DFT results

One impact of a neutral 50 eV Kr atom on (2×1)-reconstructed Si0.5Ge0.5(100) surface with every dimer atom capped by a single Cl (incident along the normal, on a line that passes 0.53 Å from Cl 2.0 Å above the top and 1.22 Å from Ge at the top, slab at 0 K, at the moment of the greatest force on the projectile) was studied in r²SCAN molecular dynamics (remark: one trajectory, not a mean), where its net force on the projectile equals 46.2 eV/Å, its internuclear distance between the projectile and the closest Cl atom equals 1.61 Å and its instantaneous projectile kinetic energy equals 24.77 eV. One impact of a neutral 50 eV Ar atom on Si(100)-(2×1), with one Br on each dimer atom (incident along the normal, aimed at a point 0.1 Å from the highest Si atom, on a line that passes 0.77 Å from Br 2.1 Å above the top and 0.10 Å from Si at the top, slab at 0 K, at the moment of the greatest force on the projectile) was studied in r²SCAN molecular dynamics (remark: one trajectory, not a mean), where its net force on the projectile equals 74.3 eV/Å, its internuclear distance between the projectile and the closest Br atom equals 1.45 Å, its projectile depth below the topmost host atom (negative if above) equals -3.06 Å and its instantaneous projectile kinetic energy equals 17.00 eV. One impact of a neutral 25 eV He atom on bare W(100) (incident along the normal, on a line that passes 0.55 Å from W at the top and 1.49 Å from W 1.5 Å below the top, slab at 0 K, at the moment of the greatest force on the projectile) was studied in r²SCAN molecular dynamics (remark: one trajectory, not a mean), where its net force on the projectile equals 85.6 eV/Å, its internuclear distance between the projectile and the closest W atom equals 1.04 Å, its projectile depth below the topmost host atom (negative if above) equals -0.83 Å and its instantaneous projectile kinetic energy equals 6.49 eV. One impact of a neutral 25 eV Ar atom on GaN(0001) with 75% of a monolayer of Cl, counted per top Ga atom (incident along the normal, aimed at a point 0.1 Å from the highest atom, which is Cl, on a line that passes 0.13 Å from Cl 2.1 Å above the top and 0.40 Å from Ga at the top, slab at 0 K, at the moment of the greatest force on the projectile) was studied in r²SCAN molecular dynamics (remark: one trajectory, not a mean), where its net force on the projectile equals 35.1 eV/Å, its internuclear distance between the projectile and the closest Cl atom equals 1.60 Å and its projectile depth below the topmost host atom (negative if above) equals -3.47 Å. Within r²SCAN molecular dynamics, one impact of a neutral 5 eV H atom on single-layer WSe2 (incident along the normal, on a line that passes 0.51 Å from Se at the top and 1.48 Å from W 1.7 Å below the top, slab at 0 K, at the moment of the greatest force on the projectile) (remark: one trajectory, not a mean) is found to have a net force on the projectile of 22.6 eV/Å, an internuclear distance between the projectile and the closest Se atom of 1.08 Å, a projectile depth below the topmost host atom (negative if above) of -0.90 Å and an instantaneous projectile kinetic energy of 1.39 eV.